First-principles data

With r²SCAN, we obtain for Cu4MnPt4 (space group I4/mmm, no. 139) a plasma frequency of 5.87 eV, a rms Fermi velocity of 5.92 ×10⁵ m/s, a resistivity times mean free path of 9.58 ×10⁻¹⁶ Ω m², a lowest plasma frequency of 5.62 eV, a highest plasma frequency of 6.36 eV and a resistivity times mean free path along best axis of 8.08 ×10⁻¹⁶ Ω m². Calculations on Co3Cr(PO4)4 (space group Pm) with r²SCAN+U shifted to the HSE06 gap yield a refractive index at long wavelengths of 1.98, an electronic permittivity of 3.91, a refractive index at 589 nm of 2.13, a birefringence at long wavelengths of 0.274, a birefringence at 589 nm of 0.402 and an onset of direct absorption at 1 per μm of 2.47 eV. With r²SCAN, we obtain for InTiZr3 (space group Cmcm, no. 63) (remark: metallic, and in good metals electrons carry most of the heat) a bulk over shear modulus of 2.40, a longitudinal sound speed of 4.81 km/s, a transverse sound speed of 2.49 km/s, a mean sound speed of 2.79 km/s, a Debye temperature of 298 K and a minimum lattice thermal conductivity of 0.70 W/(m K). Calculations on MoNb12O33 (space group P1, no. 1) with r²SCAN yield a distance to the next valence band of 0.01 eV. With HSE, we obtain for Ba2BiSbSn (space group Pmmn, no. 59) a calculated band gap of 0.00 eV. With r²SCAN, we obtain for GaIrRuTa (space group I-4m2, no. 119) a quadrupole coupling size (Ru) of 44.8 MHz, a highest NQR line (Ru) of 13.4 MHz, a field gradient Vzz (Ga) of 1.28 ×10²¹ V/m², a field gradient's asymmetry (Ga) of 0.00, a quadrupole coupling size (Ga) of 5.31 MHz and a highest NQR line (Ga) of 2.66 MHz. Calculations on MnFe3As4 (space group Pm) with r²SCAN yield a resistivity times mean free path along worst axis of 69.0 ×10⁻¹⁶ Ω m² and a spin polarisation of current of -67 %. Calculations on CuS2V (space group R3m, no. 160) with r²SCAN yield an electrons per atom (filled shells, Cu 3d) of 9.7, a band centre from the valence band top (filled shells, Cu 3d) of -2.66 eV, an electrons per atom (filled shells, V 3d) of 3.9, a band centre from the valence band top (filled shells, V 3d) of -2.28 eV, an electrons per atom (filled shells, S 3p) of 4.7 and a band centre from the valence band top (filled shells, S 3p) of -4.55 eV.